With HSE06, we obtain for Cu2TiSe2Te [Imm2] (on the lattice of Cu2SnSe2Te) a calculated smallest direct gap of 1.394 eV.

Calculations on Cu2ZnZrS4 [Pmn2_1, orthorhombic] with HSE06 yield a calculated smallest direct gap of 2.385 eV and a hole mass (harmonic mean over directions) of 0.927 m_e.

Calculations on Ga7AlAs2Sb6 [Pm] (+2.4% biaxial strain in the (001) plane) with HSE06 yield a calculated smallest direct gap of 0.186 eV.

With vdW-DF3-opt1, we obtain for CaAg2Se2 [P-3m1, trigonal] a calculated smallest direct gap of 0.444 eV.